formula; symmetry; system; method; remark; result
Tl₂Sr(SeO₄)₂; No. 166; electrons; HSE06 with spin–orbit coupling; -; "maximum power factor divided by relaxation time at 300 K 12 ×10¹⁰ W/(m K² s); maximum power factor divided by relaxation time at 600 K 28 ×10¹⁰ W/(m K² s); maximum power factor divided by relaxation time at 900 K 40 ×10¹⁰ W/(m K² s)"
Ag₃ZrF₇; No. 8; holes; r2SCAN with spin–orbit coupling; The holes are so heavy that they may hop rather than move in bands, which the calculation assumes; "maximum power factor divided by relaxation time at 300 K 7.5 ×10¹⁰ W/(m K² s); maximum power factor divided by relaxation time at 600 K 6.3 ×10¹⁰ W/(m K² s); maximum power factor divided by relaxation time at 900 K 5.3 ×10¹⁰ W/(m K² s)"
LaYS₂F₂; No. 99; holes; HSE06 with spin–orbit coupling; -; max. power factor/τ (Seebeck magnitude ≥ 100 μV/K, T = 300 K) 8.7 ×10¹⁰ W/(m K² s)
La₅Pb₃P; No. 193; electrons; r2SCAN with spin–orbit coupling; The undoped crystal's own electrons and holes change the coefficient by 10 μV/K or more up to 10²⁰ per cm³ at 300 K, up to 10²¹ at 600 K and up to 10²¹ at 900 K, and the second set's often at heavier doping and lower temperature too. Those values hang on the gap, and on giving electrons and holes the same relaxation time. r2SCAN can close a real gap. HSE06 gives these bands no gap; "maximum power factor divided by relaxation time at 300 K 9.8 ×10¹⁰ W/(m K² s); maximum power factor divided by relaxation time at 600 K 11 ×10¹⁰ W/(m K² s); maximum power factor divided by relaxation time at 900 K 11 ×10¹⁰ W/(m K² s)"
BaCaMgAsP; Cmc21; electrons; r2SCAN with spin–orbit coupling; -; "maximum power factor divided by relaxation time at 300 K 4.2 ×10¹⁰ W/(m K² s); maximum power factor divided by relaxation time at 600 K 14 ×10¹⁰ W/(m K² s); maximum power factor divided by relaxation time at 900 K 27 ×10¹⁰ W/(m K² s)"
ZnGaAlTe₃Se; No. 1; holes; HSE06 with spin–orbit coupling; -; "maximum power factor divided by relaxation time at 300 K 7.0 ×10¹⁰ W/(m K² s); maximum power factor divided by relaxation time at 600 K 25 ×10¹⁰ W/(m K² s); maximum power factor divided by relaxation time at 900 K 43 ×10¹⁰ W/(m K² s)"
La2GaAlO6; C2/m; electrons; HSE06 with spin–orbit coupling; -; max. power factor/τ (Seebeck magnitude ≥ 100 μV/K, T = 900 K) 15 ×10¹⁰ W/(m K² s)
titanium trisulfide; No. 63; holes; HSE06 with spin–orbit coupling; -; "max. power factor/τ (Seebeck magnitude ≥ 100 μV/K, T = 300 K) 4.7 ×10¹⁰ W/(m K² s); max. power factor/τ (Seebeck magnitude ≥ 100 μV/K, T = 600 K) 13 ×10¹⁰ W/(m K² s)"
(NH₄)₂SrFe(CN)₆·2H₂O; No. 15; holes; HSE06 with spin–orbit coupling; The holes are so heavy that they may hop rather than move in bands, which the calculation assumes; "maximum power factor divided by relaxation time at 300 K 2.7 ×10¹⁰ W/(m K² s); maximum power factor divided by relaxation time at 600 K 3.0 ×10¹⁰ W/(m K² s); maximum power factor divided by relaxation time at 900 K 2.7 ×10¹⁰ W/(m K² s)"
VFeRuAl; No. 216; electrons; HSE06 with spin–orbit coupling; -; "maximum power factor divided by relaxation time at 300 K 7.3 ×10¹⁰ W/(m K² s); maximum power factor divided by relaxation time at 600 K 20 ×10¹⁰ W/(m K² s); maximum power factor divided by relaxation time at 900 K 34 ×10¹⁰ W/(m K² s)"
KAu(SO₄)₂; No. 15; holes; r2SCAN with spin–orbit coupling; The holes are so heavy that they may hop rather than move in bands, which the calculation assumes; "maximum power factor divided by relaxation time at 300 K 11 ×10¹⁰ W/(m K² s); maximum power factor divided by relaxation time at 600 K 13 ×10¹⁰ W/(m K² s); maximum power factor divided by relaxation time at 900 K 13 ×10¹⁰ W/(m K² s)"
barium trimolybdate; No. 14; electrons; r2SCAN with spin–orbit coupling; -; "maximum power factor divided by relaxation time at 300 K 11 ×10¹⁰ W/(m K² s); maximum power factor divided by relaxation time at 600 K 18 ×10¹⁰ W/(m K² s); maximum power factor divided by relaxation time at 900 K 20 ×10¹⁰ W/(m K² s)"